Simulation summary

formula & space group & functional & result \\
\hline
La$_{6}$As$_{5}$Te & No. 12 & r²SCAN+rVV10 & unscreened plasma energy of the conduction electrons 2.77 eV; lowest plasmon frequency 0.85 eV; optical transparency window width ΔE above the plasmon 0.51 eV; solar absorptivity of the opaque material 66 %; VLT (10 nm film) 46 %; spectral width of the hyperbolic regime 0.00 eV \\
ScO & P63/m & r2SCAN meta-GGA & shear modulus μ 37.4 GPa; modulus of elasticity 101 GPa; Poisson's ratio 0.35; ρ$_{calc}$ 3.09 g cm⁻³; bulk modulus (K) 111 GPa; A^U 0.72 \\
Rb$_{2}$W$_{2}$O$_{3}$(O$_{2}$)$_{4}$·3H$_{2}$O & No. 2 & r²SCAN shifted to the HSE06 gap & refractive index at 589 nm in a direction 30° from the b axis 1.72; n (λ = 589 nm, E at 49° to c) 1.76; n (λ = 589 nm, E at 41° to c) 1.78 \\
ZrTi2Fe4As4 & Pm & r2SCAN meta-GGA & shortest Fe–As bond length 2.41 Å; shortest Ti–As bond length 2.53 Å; shortest Zr–As bond length 2.70 Å \\
Mg$_{3}$FeO$_{4}$ & No. 2 & r²SCAN+U shifted to the HSE06 gap & n (λ = 589 nm, E at 10° to c) 1.83; index of refraction at 41° to the a-axis for a wavelength of 589 nm 1.85; refractive index at 589 nm in a direction 42° from the b axis 1.87 \\
Cs2Pd2UTe4 & C2/m & r²SCAN+rVV10 & average QTAIM charge of Cs 0.74 e; average QTAIM charge of Pd -0.23 e; average QTAIM charge of U 1.71 e; average QTAIM charge of Te -0.68 e \\
Mg$_{2}$MnTaN$_{4}$ & No. 10 & r2SCAN meta-GGA & ΔE$_{f}$ -1.07 eV/atom \\
LaBrCl & No. 63 & r²SCAN+rVV10 & average volume per atom 27.4 Å3/atom \\
KCeCoF6 & P-31c & r²SCAN+U & E$_{VBM}$ − E$_{VBM}$(opposite spin) 1.93 eV; opposite-spin conduction band edge above the CBM 0.12 eV \\
Ba$_{2}$InNpS$_{6}$ & No. 14 & r²SCAN+rVV10 & average Bader volume of Ba 26.7 Å3; average Bader volume of In 14.8 Å3; average Bader volume of Np 17.7 Å3; average Bader volume of S 29.0 Å3 \\
Cu$_{2}$Ag$_{3}$Au$_{3}$ & No. 71 & r2SCAN meta-GGA & Im ε$_{inter}$ at ħω = 0.5 eV 64; Im ε$_{inter}$ at ħω = 0.75 eV 30; Im ε$_{inter}$ at ħω = 1 eV 12; Im ε$_{inter}$ at ħω = 1.25 eV 5.6; Im ε$_{inter}$ at ħω = 1.5 eV 3.1; Im ε$_{inter}$ at ħω = 2 eV 3.2 \\
CaRh$_{2}$Ge$_{2}$ & No. 129 & r2SCAN meta-GGA & volume-specific absorption cross-section σ$_{abs}$/V of a small sphere in H₂O (400–700 nm) 25 μm²/μm³; volume-specific absorption cross-section σ$_{abs}$/V of a small sphere in H₂O (700–1350 nm) 5.1 μm²/μm³ \\
RhPtAu2Bi6 & P21/c & r²SCAN+rVV10 & ΔE$_{f}$ -0.07 eV/atom \\
Ca$_{2}$PdGa$_{2}$ & No. 12 & r2SCAN meta-GGA & principal component of the electric field gradient at the palladium site 5.63 ×10²¹ V/m²; asymmetry parameter of the electric field gradient at Pd 0.19; magnitude of the Pd quadrupole coupling constant 89.8 MHz; highest Pd NQR frequency 26.8 MHz \\
ZrSnSeS$_{3}$ & No. 31 & r²SCAN+rVV10 & m$_{h}$* (∥ c) 0.44 m₀; effective hole mass parallel to a 2.9 m₀; hole effective mass along [010] 3.5 m₀ \\
Bi12CoO20 & I23 & r²SCAN+U & magnitude of the Co spin magnetic moment with spin-orbit coupling 2.97 Bohr magnetons; total spin moment (SOC included) 4.99 μB per formula unit \\
LaY2Rh9 & R-3m & r2SCAN meta-GGA & lanthanum 5d density of states at the Fermi energy per eV per lanthanum atom 0.41; lanthanum 4f density of states at the Fermi energy per eV per lanthanum atom 0.063; yttrium 4d density of states at the Fermi energy per eV per yttrium atom 0.25; rhodium 4d density of states at the Fermi energy per eV per rhodium atom 1.00 \\
Sr5Fe4MoO15 & C2/m & r²SCAN+U & stiffness matrix element C$_{11}$ 276 GPa; stiffness matrix element C$_{12}$ 105 GPa; stiffness matrix element C$_{13}$ 102 GPa; stiffness matrix element C$_{22}$ 290 GPa; stiffness matrix element C$_{23}$ 87.8 GPa; stiffness matrix element C$_{33}$ 295 GPa \\
ZrTaCo & No. 70 & r2SCAN meta-GGA & shortest Co–Co bond length 2.58 Å; shortest Ta–Co bond length 2.60 Å; shortest Zr–Co bond length 2.67 Å \\
Ca5(PO4)3 & P63/m & r2SCAN meta-GGA & shortest P–O bond length 1.53 Å; shortest Ca–O bond length 2.32 Å \\
ZnPt(CN)$_{4}$ & No. 132 & r2SCAN meta-GGA & average QTAIM charge of Zn 1.39 e; average QTAIM charge of Pt 0.69 e; average QTAIM charge of C 0.95 e; average QTAIM charge of N -1.47 e \\
Fr$_{2}$NaPuCl$_{6}$ & No. 225 & r²SCAN+rVV10 & density-of-states mass of conduction electrons 18 m₀; effective DOS N$_{c}$ (T = 300 K) 2e+21 per cm³; spacing of the two lowest conduction bands in the spin channel of the CBM 0.00 eV; hole DOS effective mass 24 m₀; VB effective density of states at 300 K 2.9e+21 per cm³; E(VB) − E(VB−1) in the spin channel of the valence-band maximum 0.22 eV \\
FeNiP4 & P2/m & r2SCAN meta-GGA & average volume per atom 13.3 Å3/atom \\
RbCoMoCl$_{6}$ & No. 5 & r²SCAN+U+rVV10 & calculated lowest direct bandgap 2.89 eV \\